According to r2SCAN meta-GGA, oxygen-vacancy–fluorine complex near the interface of an amorphous La2O3 film on amorphous SiO2 (1.8 Å into the a-La2O3 from interface 1) (remark: one site in one model; a metastable level in HSE06; includes a wider rearrangement of the stack; involves a charge at which the stack's own anions bond to each other; an unsure charge correction; the same calculation in HSE06 missed its lab check) has a (+3/+2) charge transition level above the a-La2O3 VBM of 1.07 eV.